DFT results

zinc blende InAs, cobalt dopant on an indium site, charge state -1, 3 unpaired electrons, free-carrier scattering neglected, defect concentration 1 × 10²⁰ cm⁻³; HSE06 (partly with r²SCAN force constants) + T-matrix and Boltzmann transport (remark: the same calculation in r2SCAN missed its lab check on dopants that give free carriers; the defect's scattering is probably a little low; leaves out scattering by the defect's spin or reorientation); lattice thermal conductivity at 300 K (free paths limited by boundaries to 20 nm) 3.07 W/(m K); lattice thermal conductivity at 300 K (free paths limited by boundaries to 100 nm) 6.70 W/(m K); lattice thermal conductivity at 300 K (free paths limited by boundaries to 1000 nm) 14.0 W/(m K)
cubic diamond (C), substitutional nickel atom, defects of charge +2, ignoring scattering from mobile carriers; HSE06 (partly with r²SCAN force constants) + T-matrix and Boltzmann transport (remark: the same calculation in r2SCAN missed its lab check on dopants that give free carriers; rough, as it's largely extrapolated to long waves; from a small supercell, whose images affect the defect strongly); lattice thermal conductivity at 300 K (1e21 defects/cm³) 194 W/(m K)
4H-SiC (P6_3mc), silver dopant on a silicon site, 4H structure, defect on Si_h with net charge -1 and 2 unpaired electrons, carrier scattering not included, mean over crystal directions; r²SCAN + T-matrix and Boltzmann transport (remark: this method missed its lab check on dopants that give free carriers; the defect's scattering is probably a little low; leaves out scattering by the defect's spin or reorientation; may not be converged in the phonon mesh; rough, as it's largely extrapolated to long waves; rough, as its electronic state depends on the k-points; the force constants are rough; sensitive to a small gap between the defect's levels); lattice thermal conductivity at 300 K (1e21 defects/cm³) 33.3 W/(m K)
diamond-cubic Ge, substitutional niobium atom, 1×10²⁰ cm⁻³ defects in the +1 charge state, Nb displaced on relaxation into an interstitial–vacancy-like pair, without phonon–carrier scattering; HSE06 (partly with r²SCAN force constants) + T-matrix and Boltzmann transport (remark: the same calculation in r2SCAN missed its lab check on dopants that give free carriers; rough, as its electronic state depends on the k-points; the force constants are rough); lattice thermal conductivity at 300 K (free paths limited by boundaries to 20 nm) 5.20 W/(m K); lattice thermal conductivity at 300 K (free paths limited by boundaries to 100 nm) 8.66 W/(m K); lattice thermal conductivity at 300 K (free paths limited by boundaries to 1000 nm) 15.1 W/(m K)
corundum (Al2O3), carbon dopant on an aluminum site, defects of charge -1 at 1 × 10²⁰ cm⁻³, no scattering by free electrons or holes; r²SCAN + T-matrix and Boltzmann transport (remark: this method missed its lab check on dopants that give free carriers; the defect's scattering is probably a little low); lattice thermal conductivity at 300 K (perpendicular to c) 29.8 W/(m K); lattice thermal conductivity at 300 K (along c) 30.7 W/(m K)
zinc blende ZnTe, fluorine dopant on a tellurium site, charge state +1, off-center F, free-carrier scattering neglected, defect concentration 1×10²⁰ cm⁻³; r²SCAN + T-matrix and Boltzmann transport (remark: this method missed its lab check on dopants that give free carriers; the defect's scattering is probably a little low); lattice thermal conductivity at 300 K (free paths limited by boundaries to 20 nm) 2.06 W/(m K); lattice thermal conductivity at 300 K (free paths limited by boundaries to 100 nm) 3.37 W/(m K); lattice thermal conductivity at 300 K (free paths limited by boundaries to 1000 nm) 5.18 W/(m K)
monoclinic HfO2 (P2_1/c), nickel dopant on a hafnium site, defect charge -2, 2 unpaired electrons, free carriers not included as scatterers, concentration 1×10²⁰ cm⁻³, cell axes with a < b < c; HSE06 (partly with r²SCAN force constants) + T-matrix and Boltzmann transport (remark: the same calculation in r2SCAN missed its lab check on dopants that give free carriers; the defect's scattering is probably a little low; leaves out scattering by the defect's spin or reorientation; the host's anharmonic force constants fit less well than usual); lattice thermal conductivity at 300 K (along a) 11.4 W/(m K); lattice thermal conductivity at 300 K (along b) 12.2 W/(m K); lattice thermal conductivity at 300 K (perpendicular to a and b) 9.91 W/(m K)
corundum-type Ga2O3, magnesium dopant on a gallium site, defect charge +1, conc. 1E20 cm-3, w/o free-carrier scattering, directional avg.; PBEsol (partly with r²SCAN force constants) + T-matrix and Boltzmann transport (remark: the same calculation in r2SCAN missed its lab check on dopants that give free carriers; the defect's scattering is probably a little low); lattice thermal conductivity at 300 K (with only the defect's force-constant change) 13.0 W/(m K)
bixbyite In2O3, lanthanum dopant on an indium site, indium site of C2 point symmetry, charge q = +2, scattering from mobile carriers omitted, [defect] = 1 × 10²⁶ m⁻³; PBEsol (partly with r²SCAN force constants) + T-matrix and Boltzmann transport (remark: the same calculation in r2SCAN missed its lab check on dopants that give free carriers; rough, as an atom is too loosely held to be harmonic); lattice thermal conductivity at 300 K (with only the defect's mass change) 12.7 W/(m K)
diamond cubic Si (Fd-3m), substitutional barium atom, q = +1, S = 1/2, Ba relaxed off-site, no electron-phonon scattering, defect density 1e20 cm⁻³; HSE06 (partly with r²SCAN force constants) + T-matrix and Boltzmann transport (remark: the same calculation in r2SCAN missed its lab check on dopants that give free carriers; leaves out scattering by the defect's spin or reorientation; from a small supercell, whose images affect the defect strongly; rough, as an atom is too loosely held to be harmonic); lattice thermal conductivity at 300 K (free paths limited by boundaries to 20 nm) 11.2 W/(m K); lattice thermal conductivity at 300 K (free paths limited by boundaries to 100 nm) 18.2 W/(m K); lattice thermal conductivity at 300 K (free paths limited by boundaries to 1000 nm) 23.7 W/(m K)
wurtzite AlN (P6_3mc), cobalt dopant on an aluminum site, orientation-averaged, defect charge +1, spin moment 5 μB, neglecting scattering by free electrons and holes; HSE06 (partly with r²SCAN force constants) + T-matrix and Boltzmann transport (remark: the same calculation in r2SCAN missed its lab check on dopants that give free carriers; the defect's scattering is probably a little low; leaves out scattering by the defect's spin or reorientation); lattice thermal conductivity at 300 K (1e17 defects/cm³) 340 W/(m K); lattice thermal conductivity at 300 K (1e18 defects/cm³) 336 W/(m K); lattice thermal conductivity at 300 K (1e19 defects/cm³) 304 W/(m K); lattice thermal conductivity at 300 K (1e20 defects/cm³) 191 W/(m K); lattice thermal conductivity at 300 K (1e21 defects/cm³) 76.8 W/(m K)
wurtzite ZnO (P63mc), N on O's site, neutral, 1 unpaired electron, averaged over directions; PBEsol (partly with r²SCAN force constants) + T-matrix and Boltzmann transport (remark: the same calculation in r2SCAN missed its lab check; leaves out scattering by the defect's spin or reorientation; the change in the bonds probably reaches beyond the atoms calculated; sensitive to a small gap between the defect's levels); lattice thermal conductivity at 300 K (1e17 defects/cm³) 46.4 W/(m K); lattice thermal conductivity at 300 K (1e18 defects/cm³) 46.3 W/(m K); lattice thermal conductivity at 300 K (1e19 defects/cm³) 45.8 W/(m K); lattice thermal conductivity at 300 K (1e20 defects/cm³) 41.5 W/(m K); lattice thermal conductivity at 300 K (1e21 defects/cm³) 25.0 W/(m K)